Crystal, Space group, Functional, Result
VCuO3, "C2/c, monoclinic", r²SCAN+U, theoretical density 4.12 g cm⁻³; E_compound − E_competing phases 21 meV atom⁻¹
Zr4Sb3, "I-43d, cubic", r²SCAN+rVV10, theoretical density 7.60 g cm⁻³; E_compound − E_competing phases 44 meV atom⁻¹; atomization energy per atom 5.43 eV per atom; density of states at the Fermi level 0.71 per eV per atom